Relaxed structures from a DFT study of Os on In's site in InP (F-43m)

They can include metastable forms and reference structures, such as a clean host or a free molecule. Learned potentials proposed many of the starting structures, and made any amorphous part.

A periodic cell (In107OsP108, net moment 1 μB), relaxed in HSE06:
216
Lattice="0 0 17.7201 0 17.7203 0 -17.7203 0 0" pbc="T T T"
In -8.861 2.952 0
In -11.839 5.881 0.001
In -14.769 8.859 0.001
In -8.862 8.863 0.001
In -2.951 8.861 0
In -17.715 11.815 0.005
In -11.826 11.826 0.002
In -5.881 11.839 0.001
In -14.796 14.798 0.016
In -8.859 14.769 0.001
In -11.814 17.715 0.005
P -16.391 1.264 1.327
P -1.265 16.395 1.324
P -10.336 1.475 1.477
P -4.423 1.477 1.466
P -13.334 4.384 1.465
P -7.381 4.427 1.474
P -1.477 4.421 1.466
P -16.245 7.38 1.475
P -10.347 7.37 1.47
P -4.427 7.38 1.474
P -13.289 10.334 1.477
P -7.37 10.347 1.47
P -1.475 10.337 1.477
P -16.237 13.283 1.483
P -10.334 13.289 1.477
P -4.384 13.334 1.465
P -13.281 16.237 1.483
P -7.38 16.245 1.475
In -2.888 0.007 2.887
In -11.824 2.945 2.949
In -0.007 2.887 2.887
In -5.901 2.951 2.949
In -14.774 5.892 2.946
In -8.862 5.903 2.949
In -2.95 5.9 2.949
In -5.903 8.862 2.949
In -2.945 11.824 2.949
In -17.704 14.801 2.919
In -5.892 14.774 2.946
In -14.797 17.705 2.921
In -8.859 -0.001 2.952
In -11.814 8.854 2.951
In 0.001 8.859 2.951
In -14.762 11.808 2.958
In -8.853 11.814 2.952
In -11.808 14.762 2.958
P -13.313 1.466 4.407
P -7.378 1.475 4.425
P -1.471 1.47 4.426
P -16.256 4.383 4.386
P -10.342 4.424 4.424
P -4.428 4.428 4.427
P -13.297 7.373 4.424
P -7.383 7.384 4.425
P -1.475 7.378 4.425
P -16.243 10.334 4.431
P -10.335 10.335 4.427
P -4.424 10.343 4.423
P -13.286 13.286 4.434
P -7.373 13.296 4.424
P -1.465 13.315 4.405
P -16.237 16.238 4.437
P -10.334 16.243 4.432
P -4.384 16.256 4.386
In -5.881 -0.001 5.881
In -14.771 2.945 5.896
In -8.862 2.949 5.903
In -2.95 2.951 5.9
In -11.816 5.902 5.904
In -5.907 5.907 5.903
In 0.001 5.881 5.881
In -14.769 8.854 5.906
In -8.859 8.859 5.905
In -2.948 8.862 5.902
In -17.719 11.827 5.893
In -11.811 11.811 5.91
In -5.902 11.816 5.904
In -14.762 14.762 5.911
In -8.853 14.769 5.907
In -2.945 14.771 5.896
In -17.715 17.715 5.905
In -11.826 17.718 5.894
P -16.244 1.475 7.383
P -10.344 1.472 7.377
P -4.426 1.475 7.379
P -13.297 4.424 7.378
P -7.386 4.429 7.379
P -1.475 4.426 7.379
P -16.251 7.37 7.373
P -10.34 7.382 7.381
P -4.429 7.386 7.379
P -13.293 10.335 7.385
P -7.382 10.34 7.381
P -1.472 10.344 7.376
P -16.243 13.289 7.386
P -10.335 13.293 7.385
P -4.424 13.297 7.377
P -13.289 16.243 7.386
P -1.475 16.244 7.383
P -7.37 16.251 7.373
In -14.769 -0.001 8.861
In -8.862 -0.001 8.858
In -2.951 0 8.859
In -11.818 2.949 8.859
In -5.908 2.951 8.855
In 0 2.951 8.859
In -14.771 5.903 8.859
In -8.862 5.906 8.858
In -2.951 5.908 8.855
In -11.815 8.859 8.861
In -5.906 8.862 8.858
In 0.001 8.863 8.858
In -14.769 11.814 8.866
In -8.859 11.815 8.861
In -2.948 11.818 8.858
In -11.814 14.769 8.866
In -5.902 14.771 8.858
In 0.001 14.769 8.861
P -13.296 1.475 10.342
P -7.383 1.475 10.337
P -1.478 1.478 10.336
P -16.246 4.427 10.34
P -10.342 4.429 10.334
P -4.431 4.432 10.332
P -13.296 7.384 10.336
P -7.386 7.386 10.334
P -1.475 7.382 10.338
P -10.34 10.34 10.338
P -4.429 10.341 10.334
P -13.297 13.296 10.347
P -7.383 13.296 10.336
P -1.475 13.296 10.342
P -16.245 16.245 10.34
P -4.427 16.246 10.34
P -16.251 10.347 10.35
P -10.347 16.25 10.35
In -11.839 -0.001 11.839
In -5.901 0.002 11.819
In -0.003 0.003 11.815
In -14.772 2.95 11.821
In -8.865 2.951 11.812
In -2.956 2.956 11.811
In -11.818 5.907 11.813
In -5.908 5.909 11.811
In -0.003 5.9 11.82
In -14.771 8.861 11.817
In -8.862 8.862 11.814
In -2.951 8.865 11.812
In -11.816 11.816 11.818
In -5.907 11.817 11.813
In 0.001 11.839 11.839
In -14.774 14.774 11.828
In -8.862 14.771 11.817
In -2.95 14.772 11.821
P -16.254 1.476 13.299
P -10.342 1.475 13.294
P -4.422 1.482 13.298
P -13.293 4.428 13.292
P -7.389 4.432 13.288
P -1.482 4.42 13.3
P -16.246 7.38 13.293
P -10.342 7.386 13.291
P -4.431 7.388 13.288
P -13.297 10.342 13.296
P -7.386 10.341 13.291
P -1.475 10.342 13.294
P -16.256 13.334 13.337
P -10.342 13.297 13.296
P -4.428 13.293 13.292
P -7.38 16.246 13.293
P -13.334 16.255 13.336
P -1.476 16.254 13.299
In -14.831 0.006 14.833
In -8.861 0 14.768
In -2.938 0.012 14.784
In -0.012 2.935 14.786
In -11.82 2.951 14.769
In -5.91 2.956 14.764
In -14.772 5.899 14.77
In -8.865 5.908 14.769
In -2.956 5.909 14.764
In -11.818 8.862 14.771
In -5.908 8.865 14.769
In 0 8.861 14.769
In -14.771 11.824 14.775
In -8.862 11.818 14.771
In -2.951 11.82 14.769
In -11.823 14.771 14.775
In -5.9 14.771 14.769
In -0.006 14.832 14.834
P -13.292 1.47 16.25
P -7.384 1.478 16.242
P -16.254 4.421 16.244
P -10.342 4.426 16.245
P -4.423 4.422 16.238
P -13.296 7.378 16.245
P -7.383 7.383 16.245
P -1.478 7.384 16.242
P -16.244 10.337 16.245
P -10.344 10.343 16.248
P -4.426 10.342 16.245
P -7.378 13.295 16.245
P -1.471 13.293 16.25
P -10.336 16.243 16.245
P -4.423 16.254 16.243
P -1.39 1.385 16.337
P -13.312 13.312 16.253
P -16.39 16.391 16.457
In -5.906 0.003 17.717
Os -0.041 0.043 17.676
In -14.831 2.887 17.713
In -2.939 2.938 17.708
In -5.901 5.901 17.718
In -0.003 5.905 17.718
In -2.888 14.832 17.713

A periodic cell (In107OsP108, charge +1), relaxed in HSE06:
216
Lattice="0 0 17.7201 0 17.7203 0 -17.7203 0 0" pbc="T T T"
In -11.803 0 0
In -5.918 0 0
In -2.921 2.921 0.028
In -8.86 2.953 0
In -11.831 5.889 -0.002
In -5.889 5.889 0.001
In 0 5.918 0
In -14.767 8.86 0
In -8.86 8.86 0
In -2.953 8.86 0
In -11.831 11.831 0.001
In -5.889 11.831 -0.002
In 0 11.803 0
In -14.798 14.798 0.026
In -8.86 14.767 0
Os -17.717 17.717 0.004
P -16.4 1.322 1.32
P -1.322 16.4 1.32
P -10.335 1.477 1.477
P -4.435 1.474 1.474
P -13.325 4.396 1.471
P -7.382 4.428 1.475
P -1.474 4.435 1.474
P -16.243 7.385 1.477
P -10.346 7.374 1.472
P -4.428 7.382 1.475
P -13.293 10.339 1.475
P -7.374 10.346 1.472
P -1.477 10.335 1.477
P -16.247 13.286 1.474
P -10.339 13.293 1.475
P -4.396 13.325 1.471
P -13.286 16.247 1.474
P -7.385 16.243 1.477
In -2.923 0.028 2.923
In -11.819 2.948 2.948
In -0.028 2.923 2.923
In -14.772 5.902 2.948
In -2.948 11.819 2.948
In -17.694 14.798 2.922
In -5.902 14.772 2.948
In -14.798 17.694 2.922
In -8.86 0 2.953
In -5.91 2.959 2.958
In -8.862 5.906 2.951
In -2.959 5.91 2.958
In -11.814 8.859 2.951
In -5.906 8.862 2.951
In 0 8.86 2.953
In -14.762 11.811 2.958
In -8.859 11.814 2.951
In -11.811 14.762 2.958
P -13.325 1.471 4.395
P -7.382 1.475 4.428
P -1.473 1.473 4.435
P -16.25 4.395 4.395
P -10.342 4.425 4.425
P -4.43 4.43 4.43
P -13.295 7.378 4.425
P -7.384 7.384 4.427
P -1.475 7.382 4.428
P -16.245 10.339 4.428
P -10.337 10.337 4.427
P -4.425 10.342 4.425
P -13.29 13.29 4.43
P -7.378 13.295 4.425
P -1.471 13.325 4.395
P -16.247 16.247 4.434
P -10.339 16.245 4.428
P -4.396 16.25 4.395
In -11.831 -0.001 5.889
In -5.889 0.002 5.889
In 0 0 5.917
In -14.772 2.948 5.901
In -8.862 2.951 5.906
In -2.958 2.958 5.91
In -11.815 5.905 5.905
In -5.909 5.909 5.909
In -0.002 5.889 5.889
In -14.769 8.859 5.906
In -8.86 8.86 5.906
In -2.951 8.862 5.906
In -11.811 11.811 5.909
In -5.905 11.815 5.905
In 0.001 11.831 5.889
In -14.762 14.762 5.91
In -8.859 14.769 5.906
In -2.948 14.772 5.901
P -16.243 1.477 7.385
P -10.346 1.471 7.374
P -4.428 1.475 7.381
P -13.295 4.425 7.378
P -7.384 4.427 7.384
P -1.475 4.428 7.381
P -16.249 7.374 7.374
P -10.338 7.382 7.382
P -4.427 7.384 7.384
P -13.293 10.337 7.384
P -7.382 10.338 7.382
P -1.471 10.346 7.374
P -16.245 13.293 7.381
P -10.337 13.293 7.384
P -4.425 13.295 7.378
P -13.292 16.245 7.381
P -7.374 16.249 7.374
P -1.477 16.243 7.385
In -14.767 0 8.86
In -8.86 0 8.86
In -2.953 0 8.86
In -11.814 2.951 8.858
In -5.906 2.951 8.862
In 0 2.953 8.86
In -14.769 5.906 8.858
In -8.86 5.907 8.86
In -2.951 5.906 8.862
In -11.814 8.86 8.86
In -5.907 8.86 8.86
In 0 8.86 8.86
In -14.769 11.814 8.862
In -8.86 11.814 8.86
In -2.951 11.814 8.858
In -11.814 14.769 8.862
In -5.906 14.769 8.858
In 0 14.767 8.86
P -13.292 1.475 10.339
P -7.374 1.471 10.347
P -1.477 1.477 10.335
P -16.246 4.428 10.338
P -10.336 4.427 10.336
P -4.425 4.425 10.343
P -13.293 7.384 10.336
P -7.382 7.382 10.338
P -1.471 7.374 10.347
P -16.249 10.347 10.346
P -10.338 10.338 10.338
P -4.427 10.336 10.336
P -13.295 13.295 10.342
P -7.384 13.293 10.336
P -1.475 13.292 10.339
P -16.243 16.243 10.335
P -10.346 16.249 10.346
P -4.428 16.246 10.338
In -11.831 0.002 11.831
In -5.889 -0.001 11.832
In 0 0 11.802
In -2.948 2.948 11.82
In -14.762 2.959 11.81
In -8.858 2.951 11.814
In -11.811 5.909 11.811
In -5.905 5.905 11.815
In 0.001 5.888 11.832
In -14.769 8.862 11.814
In -8.86 8.86 11.814
In -2.951 8.858 11.814
In -11.815 11.815 11.815
In -5.909 11.811 11.811
In -0.002 11.831 11.831
In -14.772 14.772 11.819
In -8.862 14.769 11.814
In -2.959 14.762 11.81
P -16.247 1.474 13.285
P -10.339 1.475 13.292
P -4.394 1.47 13.326
P -13.29 4.43 13.29
P -7.378 4.425 13.295
P -1.47 4.394 13.326
P -16.246 7.382 13.292
P -10.336 7.384 13.293
P -4.425 7.378 13.295
P -13.295 10.342 13.295
P -7.384 10.336 13.293
P -1.475 10.339 13.292
P -16.25 13.325 13.325
P -10.342 13.295 13.295
P -4.43 13.29 13.29
P -13.325 16.25 13.325
P -7.382 16.246 13.292
P -1.474 16.247 13.285
In -14.798 0.028 14.797
In -8.86 0 14.767
In -17.692 2.921 14.799
In -5.9 2.948 14.772
In -11.81 2.958 14.762
In -14.762 5.91 14.762
In -8.858 5.906 14.769
In -2.948 5.9 14.772
In -11.814 8.862 14.769
In -5.906 8.858 14.769
In 0 8.86 14.767
In -14.772 11.819 14.772
In -8.862 11.814 14.769
In -2.958 11.81 14.762
In -11.819 14.772 14.772
In -5.91 14.762 14.761
In -0.028 14.798 14.797
In -2.921 17.692 14.799
P -13.285 1.473 16.247
P -7.385 1.477 16.243
P -16.247 4.435 16.247
P -10.339 4.428 16.245
P -13.292 7.382 16.245
P -7.374 7.374 16.249
P -1.477 7.385 16.243
P -16.243 10.335 16.243
P -10.346 10.346 16.249
P -4.428 10.339 16.245
P -13.325 13.325 16.25
P -7.382 13.292 16.245
P -1.473 13.285 16.247
P -10.335 16.243 16.243
P -4.435 16.247 16.246
P -4.394 4.394 16.25
P -1.316 1.316 16.404
P -16.4 16.4 16.398
In -14.798 2.923 17.692
In -2.923 14.798 17.692

A periodic cell (In107OsP108, charge +1), relaxed in HSE06:
216
Lattice="0 0 17.7201 0 17.7203 0 -17.7203 0 0" pbc="T T T"
In -11.804 0 0
In -5.918 0.001 -0.001
In -2.922 2.922 0.027
In -8.861 2.954 -0.001
In -5.889 5.889 0
In -0.001 5.918 -0.001
In -14.768 8.861 0
In -8.861 8.861 -0.001
In -2.954 8.861 -0.001
In -11.832 11.832 0.001
In -0.001 11.804 0
In -14.799 14.799 0.026
In -8.861 14.768 0
Os -17.718 17.718 0.003
P -16.401 1.323 1.319
P -1.323 16.401 1.319
P -10.336 1.478 1.476
P -4.436 1.474 1.473
P -13.326 4.396 1.47
P -7.383 4.429 1.474
P -1.474 4.436 1.473
P -16.244 7.386 1.476
P -10.347 7.375 1.471
P -4.429 7.383 1.474
P -13.293 10.34 1.474
P -7.375 10.347 1.471
P -1.478 10.336 1.476
P -16.248 13.287 1.473
P -10.34 13.293 1.474
P -4.396 13.326 1.47
P -13.287 16.248 1.473
P -7.386 16.244 1.476
In -2.924 0.029 2.922
In -11.82 2.949 2.947
In -0.029 2.924 2.922
In -14.773 5.902 2.947
In -2.949 11.82 2.947
In -17.695 14.799 2.921
In -5.902 14.773 2.948
In -14.799 17.695 2.921
In -8.861 0.001 2.953
In -5.911 2.959 2.957
In -8.863 5.907 2.95
In -2.959 5.911 2.957
In -11.815 8.859 2.95
In -5.907 8.863 2.95
In -0.001 8.861 2.953
In -14.763 11.811 2.957
In -8.859 11.815 2.95
In -11.811 14.763 2.957
P -13.326 1.471 4.395
P -7.382 1.475 4.427
P -1.474 1.474 4.434
P -16.251 4.396 4.395
P -10.343 4.426 4.424
P -4.431 4.431 4.43
P -13.296 7.379 4.424
P -7.385 7.385 4.427
P -1.475 7.382 4.427
P -16.246 10.34 4.427
P -10.337 10.337 4.427
P -4.426 10.343 4.424
P -13.291 13.291 4.43
P -7.379 13.296 4.424
P -1.471 13.326 4.395
P -16.248 16.248 4.434
P -10.34 16.246 4.427
P -4.396 16.251 4.395
In -11.832 0 5.888
In -5.89 0.002 5.889
In -0.001 0.001 5.916
In -14.773 2.949 5.9
In -8.863 2.952 5.906
In -2.959 2.959 5.909
In -11.816 5.906 5.904
In -5.91 5.91 5.908
In -0.002 5.89 5.889
In -14.77 8.859 5.905
In -8.861 8.861 5.906
In -2.952 8.863 5.906
In -11.812 11.812 5.908
In -5.906 11.816 5.904
In 0 11.832 5.888
In -14.763 14.763 5.909
In -8.859 14.77 5.905
In -2.949 14.773 5.901
P -16.244 1.478 7.384
P -10.347 1.471 7.373
P -4.429 1.476 7.381
P -13.296 4.426 7.377
P -7.385 4.428 7.383
P -1.475 4.429 7.381
P -16.249 7.375 7.373
P -10.339 7.383 7.381
P -4.428 7.385 7.383
P -13.294 10.337 7.383
P -7.383 10.339 7.381
P -1.471 10.347 7.373
P -16.246 13.293 7.381
P -10.337 13.294 7.383
P -4.426 13.296 7.377
P -13.293 16.246 7.381
P -7.375 16.249 7.373
P -1.478 16.244 7.384
In -14.768 0.001 8.859
In -8.861 0.001 8.86
In -2.954 0.001 8.859
In -11.815 2.952 8.857
In -5.907 2.952 8.862
In -0.001 2.954 8.859
In -14.77 5.907 8.858
In -8.861 5.907 8.859
In -2.952 5.907 8.862
In -11.815 8.861 8.859
In -5.907 8.861 8.859
In -0.001 8.861 8.86
In -14.77 11.815 8.861
In -8.861 11.815 8.859
In -2.952 11.815 8.857
In -11.815 14.77 8.861
In -5.907 14.77 8.858
In -0.001 14.768 8.859
P -13.293 1.475 10.338
P -7.374 1.472 10.346
P -1.478 1.478 10.334
P -16.246 4.429 10.338
P -10.337 4.428 10.336
P -4.425 4.426 10.342
P -13.294 7.385 10.336
P -7.383 7.383 10.337
P -1.471 7.374 10.346
P -16.249 10.347 10.346
P -10.339 10.339 10.337
P -4.428 10.337 10.336
P -13.296 13.296 10.341
P -7.385 13.294 10.336
P -1.475 13.293 10.338
P -16.244 16.244 10.334
P -10.347 16.249 10.346
P -4.429 16.246 10.338
In -11.832 0.002 11.83
In -5.889 0 11.831
In -0.001 0.001 11.802
In -2.949 2.949 11.819
In -14.763 2.959 11.809
In -8.859 2.952 11.813
In -11.812 5.91 11.811
In -5.906 5.906 11.814
In 0 5.889 11.831
In -14.77 8.863 11.814
In -8.861 8.861 11.813
In -2.952 8.859 11.813
In -11.816 11.816 11.814
In -5.91 11.812 11.81
In -0.002 11.832 11.83
In -14.773 14.773 11.818
In -8.863 14.77 11.813
In -2.959 14.763 11.809
P -16.247 1.474 13.284
P -10.34 1.476 13.291
P -4.395 1.471 13.325
P -13.291 4.431 13.289
P -7.378 4.426 13.295
P -1.471 4.395 13.325
P -16.246 7.382 13.292
P -10.337 7.385 13.292
P -4.425 7.378 13.295
P -13.296 10.343 13.295
P -7.385 10.337 13.292
P -1.475 10.34 13.292
P -16.251 13.326 13.324
P -10.343 13.296 13.295
P -4.431 13.291 13.289
P -7.382 16.246 13.292
P -1.474 16.247 13.284
P -13.326 16.251 13.324
In -14.799 0.029 14.796
In -8.861 0.001 14.766
In -17.693 2.922 14.798
In -5.901 2.949 14.771
In -11.811 2.959 14.761
In -14.763 5.911 14.761
In -8.859 5.907 14.768
In -2.949 5.901 14.771
In -11.815 8.863 14.768
In -5.907 8.859 14.768
In -0.001 8.861 14.766
In -14.773 11.82 14.772
In -8.863 11.815 14.768
In -2.959 11.811 14.761
In -11.82 14.773 14.771
In -5.911 14.763 14.761
In -0.029 14.799 14.796
In -2.922 17.693 14.798
P -13.286 1.474 16.246
P -7.386 1.478 16.242
P -16.247 4.436 16.246
P -10.34 4.429 16.245
P -4.395 4.395 16.25
P -13.293 7.382 16.245
P -7.374 7.374 16.249
P -1.478 7.386 16.242
P -16.244 10.336 16.243
P -10.347 10.347 16.249
P -4.429 10.34 16.245
P -13.326 13.326 16.249
P -7.382 13.293 16.245
P -1.474 13.286 16.246
P -10.336 16.244 16.243
P -4.436 16.247 16.246
P -1.317 1.317 16.403
P -16.401 16.401 16.398
In -14.799 2.924 17.691
In -11.832 5.89 17.718
In -5.89 11.832 17.718
In -2.924 14.799 17.692
